Computed values

Compound & Case & Functional & Remark & Result \\
\hline
monoclinic (P21/c) Hf0.5Zr0.5O2 with Ti on 6.25% of the cation sites & clamped to the polar phase's (001) plane at +3% biaxial strain, in its own lowest orientation, one quasi-random Hf15Zr15Ti2O64 cell & r²SCAN+rVV10 & - & average effective coordination number of Ti 5.3; average bond length l$_{av}$ of Ti 1.992 Å; average effective coordination number of Hf 6.7; average bond length l$_{av}$ of Hf 2.130 Å; average effective coordination number of Zr 6.6; average bond length l$_{av}$ of Zr 2.140 Å \\
gas-phase DEA reaction SiF$_3$(NH$_2$) + e⁻ → SiF$_2$(NH$_2$) + F⁻ & - & PBE0-D3(BJ)//ωB97X-D3(BJ) & not checked against measurements & thermochemical threshold at 0 K 3.53 eV \\